[r2SCAN+rVV10] arsenic(III) selenide (As2Se3) [C2/m], (201) surface plane: surface energy σ = 0.22 J/m²
[r2SCAN meta-GGA] Al2CuN4P (112) [I-42m] (remark: may be polar): surface energy σ = 2.58 J/m²
[r2SCAN meta-GGA] W4Tc [R-3m], (10-10) surface: surface energy σ = 3.45 J/m²
[r2SCAN meta-GGA] Ba4Be4Si19 (110) [I-43m] (remark: may be polar): surface energy σ = 1.13 J/m²
[r2SCAN meta-GGA] trivanadium heptaoxide (V3O7) [C2/c], (110) surface plane (remark: may be polar): surface energy σ = 0.59 J/m²
[r2SCAN+rVV10] KNO (101) [Imm2] (remark: perhaps lowered by a distortion): surface energy σ = 0.18 J/m²
[r2SCAN meta-GGA] La3Ni26 [P-3m1], (10-12) surface: surface energy σ = 1.82 J/m²
[r2SCAN meta-GGA] OSc3Zr (110) [Cm]: surface energy σ = 1.49 J/m²
[r2SCAN meta-GGA] Fe2Te4Tm (10-14) [P-3m1]: surface energy σ = 0.23 J/m²
[r2SCAN meta-GGA] BeGeO3 [Cmcm], (023) surface: surface energy σ = 0.45 J/m²
[r2SCAN meta-GGA] NaCaP [P4/nmm], (110) surface (remark: may be polar): surface energy σ = 0.87 J/m²
[r2SCAN+U] nickel sulphate (NiSO4) [Cmcm], (112) surface plane: surface energy σ = 0.65 J/m²
[r2SCAN meta-GGA] Ca3TbAlTi3O12 [R3], (0001) surface (remark: may be polar): surface energy σ = 1.20 J/m²
[r2SCAN meta-GGA] Cu2Mn3 (110) [I4/mmm]: surface energy σ = 1.61 J/m²
[r2SCAN meta-GGA] C4GeMn8Pr4Si3 (110) [Pm]: surface energy σ = 1.30 J/m²
[r2SCAN meta-GGA] GaSb2V5 (100) [I4/mcm]: surface energy σ = 1.38 J/m²
[r2SCAN meta-GGA] Fe3MnV4 (001) [P-4m2]: surface energy σ = 2.64 J/m²
[r2SCAN meta-GGA] antimony(III,V) oxide (SbO2) [Pna2_1], (010) surface plane (remark: perhaps lowered by a distortion): surface energy σ = 1.03 J/m²
[r2SCAN meta-GGA] AlNaTe2 (310) [I222]: surface energy σ = 0.13 J/m²
[r2SCAN meta-GGA] CNScSi (21-30) [P6_3mc]: surface energy σ = 1.97 J/m²
[r2SCAN meta-GGA] Fe11Nb6Zr2 (10-10) [P-6m2]: surface energy σ = 2.51 J/m²
[r2SCAN+rVV10] Co2Ni (01-11) [P-3m1]: surface energy σ = 2.61 J/m²
[DFT (PBEsol)] V4AlC4 [I4/m], (110) surface: surface energy σ = 2.03 J/m²
[r2SCAN meta-GGA] Fe5Mn (21-30) [P6_3mc]: surface energy σ = 1.93 J/m²